formula  case  theory  remark  result
CH3O* dissociation to HCHO* + H* on the (110) face of Al-terminated D0₂₃ (ZrAl3-type) ZrAl3  -  harmonic transition-state theory on rev-vdW-DF2  this method missed its lab check on barriers  log10 of the forward rate constant in s⁻¹ at 200 °C -6.6; log10 of the forward rate constant in s⁻¹ at 300 °C -3.3; log10 of the forward rate constant in s⁻¹ at 400 °C -0.9; log10 of the backward rate constant in site⁻¹ s⁻¹ at 300 °C and unit coverages 3.2
the reaction HfHCp(NH)* → HfH(NH)* + (Cp)* on Hf/N-terminated HfN(100)  -  harmonic transition-state theory on optB88-vdW//rev-vdW-DF2  the same calculation in rev-vdW-DF2 missed its lab check on barriers; the saddle has no imaginary mode on a rigid slab; a much lower path may exist; DFT didn't follow the whole path  log10 of the forward rate constant in s⁻¹ at 200 °C -2.9; log10 of the forward rate constant in s⁻¹ at 300 °C -0.1; log10 of the forward rate constant in s⁻¹ at 400 °C 1.8; log10 of the backward rate constant in site⁻¹ s⁻¹ at 300 °C and unit coverages 6.5
reaction Ru(EtCp)(dmpd)* → Ru(dmpd)* + (EtCp)* on Ru(0001) precovered with 1.3 dmpd per nm²  1.59 nm² cell, dmpd: 2,4-dimethylpentadienyl  harmonic transition-state theory on RPBE//rev-vdW-DF2  the path may rise further; a lower path may have been missed; only an estimate, as no saddle converged; may be too fast, as any rise to the separated fragments isn't counted; the reactant is unbound in this method, so this means little  log10 of the forward rate constant in s⁻¹ at 200 °C -17.1; log10 of the forward rate constant in s⁻¹ at 300 °C -11.8; log10 of the forward rate constant in s⁻¹ at 400 °C -8.1
the reaction BCl* → B* + Cl* on Rh(100)  -  harmonic transition-state theory on rev-vdW-DF2  this method missed its lab check on barriers; the saddle has no imaginary mode on a rigid slab  log10 of the forward rate constant in s⁻¹ at 200 °C 9.6; log10 of the forward rate constant in s⁻¹ at 300 °C 10.1; log10 of the forward rate constant in s⁻¹ at 400 °C 10.4; log10 of the backward rate constant in site⁻¹ s⁻¹ at 300 °C and unit coverages 4.3
the reaction Si2H6* → 2 SiH3* on Co/Si-terminated CoSi(100) precovered with 1.9 (Cp) per nm²  1.56 nm² cell  harmonic transition-state theory on RPBE//rev-vdW-DF2  it may split as it lands  log10 of the forward rate constant in s⁻¹ at 200 °C 5.7; log10 of the forward rate constant in s⁻¹ at 300 °C 6.9; log10 of the forward rate constant in s⁻¹ at 400 °C 7.7
the reaction Al(CH3)3* → Al(CH3)2* + CH3* on Al/Sc-terminated Al3Sc(111) precovered with 2.5 Me-amd per nm²  2.03 nm² cell, Me-amd: N,N'-dimethylacetamidinate  harmonic transition-state theory on rev-vdW-DF2  this method missed its lab check on clean surfaces' barriers; the layer rearranges into a higher form than its reference, and a lower one may exist; the barrier may be too high, as the path starts above the reactants' lowest state; the surface itself rearranges  log10 of the forward rate constant in s⁻¹ at 200 °C 4.1; log10 of the forward rate constant in s⁻¹ at 300 °C 5.4; log10 of the forward rate constant in s⁻¹ at 400 °C 6.4
AlH(CH3)2F* → AlH(CH3)2* + F* on Al/Ru-terminated RuAl(110)  -  harmonic transition-state theory on optB88-vdW//rev-vdW-DF2  the same calculation in rev-vdW-DF2 missed its lab check on barriers; the barrier may be too low, as DFT didn't follow the whole path  log10 of the forward rate constant in s⁻¹ at 200 °C 5.1; log10 of the forward rate constant in s⁻¹ at 300 °C 6.5; log10 of the forward rate constant in s⁻¹ at 400 °C 7.5; log10 of the backward rate constant in site⁻¹ s⁻¹ at 300 °C and unit coverages 5.8
dissociation of adsorbed CH3CH(CH3)N into CH3C(CH3)N* and H* on Al-terminated Ni2Al3(10-11)  -  harmonic transition-state theory on rev-vdW-DF2  this method missed its lab check on barriers  log10 of the forward rate constant in s⁻¹ at 200 °C 7.5; log10 of the forward rate constant in s⁻¹ at 300 °C 8.4; log10 of the forward rate constant in s⁻¹ at 400 °C 9.1; log10 of the backward rate constant in site⁻¹ s⁻¹ at 300 °C and unit coverages 8.3
CH3CH(CH3)OH* → CH3CH(CH3)O* + H* on Mo(110) already carrying 3.6 × 10¹⁴ PF3/cm²  supercell area of 1.12 nm²  harmonic transition-state theory on RPBE//rev-vdW-DF2  may be too fast, as any rise to the separated fragments isn't counted  log10 of the forward rate constant in s⁻¹ at 200 °C 7.9; log10 of the forward rate constant in s⁻¹ at 300 °C 8.8; log10 of the forward rate constant in s⁻¹ at 400 °C 9.4
H2O2* → OOH* + H* on Ir(111) already carrying 7.8 × 10¹⁴ CO/cm²  supercell area of 1.03 nm²  harmonic transition-state theory on optB88-vdW//rev-vdW-DF2  the same calculation in rev-vdW-DF2 missed its lab check on clean surfaces' barriers; the layer rearranges into a higher form than its reference, and a lower one may exist  log10 of the forward rate constant in s⁻¹ at 200 °C 8.4; log10 of the forward rate constant in s⁻¹ at 300 °C 9.3; log10 of the forward rate constant in s⁻¹ at 400 °C 9.9
reaction NiCp2* → Ni(Cp)* + (Cp)* on Ni/Si-terminated NiSi(111) precovered with 1.3 (Cp) per nm²  supercell area of 1.54 nm²  harmonic transition-state theory on optB88-vdW//rev-vdW-DF2  the same calculation in rev-vdW-DF2 missed its lab check on clean surfaces' barriers; the saddle is mainly another motion than the bond's breaking; may be too fast, as any rise to the separated fragments isn't counted  log10 of the forward rate constant in s⁻¹ at 200 °C 4.8; log10 of the forward rate constant in s⁻¹ at 300 °C 6.4; log10 of the forward rate constant in s⁻¹ at 400 °C 7.6
Langmuir–Hinshelwood step Al(CH3)2* + WCl6* → Al(CH3)2Cl* + WCl5* on W(110)  -  harmonic transition-state theory on r2SCAN+rVV10//rev-vdW-DF2  the same calculation in rev-vdW-DF2 missed its lab check on barriers; no saddle was found on the path; further bonds break past the saddle  200 °C forward rate constant per site at unit coverages, log10(k/s⁻¹) 10.9; 300 °C forward rate constant per site at unit coverages, log10(k/s⁻¹) 11.2; 400 °C forward rate constant per site at unit coverages, log10(k/s⁻¹) 11.4; log10 of the backward rate constant in site⁻¹ s⁻¹ at 300 °C and unit coverages -20.2